At the HSE06 ΔSCF on r²SCAN geometries level, Pb on Mg's site in MgO (Fm-3m) (charge +2, atom: Mg with 6 O at 2.04 to 2.17 Å, 3.1 Å from the defect) (remark: such values missed their lab check, which had only other elements; the frozen core may make Mg's shifts 10 to 20% too large) shows a core-level Mg 2p binding-energy shift (relative to the perfect crystal) of 0.90 eV.

At the r²SCAN ΔSCF level, a complex of a C atom occupying a B lattice site and a Mg atom occupying a B lattice site (C(B)–Mg(B)) in h-BN (P6₃/mmc) (at the measured lattice, charge 0, atom: Mg with 4 N at 1.88 to 2.20 Å, part of the defect) (remark: such values missed their lab check, which had only other elements; the frozen core may make Mg's shifts 10 to 20% too large) shows a core-level Mg 2p binding-energy shift (relative to Mg on B's site at charge -1) of 1.33 eV, an initial-state part of the Mg 2p shift (relative to Mg on B's site at charge -1) of 1.32 eV and a final-state (screening) part of the Mg 2p shift (relative to Mg on B's site at charge -1) of 0.01 eV.